Sn3TeSe2 [Pnma], temperature: 300
functional: Boltzmann equation in PET-MAD, on a structure that the potential relaxed and DFT didn't
free path beyond which half of the heat is carried at 300 K by the Boltzmann equation in a learned potential: 12.4 nm